First-principles data

| formula | space group | case | theory | remark | result |
|---|---|---|---|---|---|
| ZnInGaO4 | R3m, no. 160 | H_O, ordered cell, site: O (nearest neighbors 1 Ga, 3 Zn), charge state: +1, carrier scattering excluded, directional avg. | HSE06 (partly with r2SCAN force constants) + T-matrix and Boltzmann transport | the same calculation in r2SCAN missed its lab check on dopants that give free carriers; the defect's scattering is probably a little low; the real, disordered material conducts heat much less well | threshold defect concentration (lowering the lattice thermal conductivity at 300 K by 10%) 4.1e+19 cm⁻³ |
| β-Si3N4 | - | Zr_Si, direction-averaged value for charge-neutral defects | HSE06 (partly with r2SCAN force constants) + T-matrix and Boltzmann transport | the same calculation in r2SCAN missed its lab check; may not be converged in the phonon mesh; this method makes the pure crystal's conductivity far too high; a defect's relative effect may be much too large | threshold defect concentration (lowering the lattice thermal conductivity at 300 K by 10%) 2.2e+18 cm⁻³; threshold defect concentration (lowering the lattice thermal conductivity at 300 K by 50%) 3.6e+19 cm⁻³ |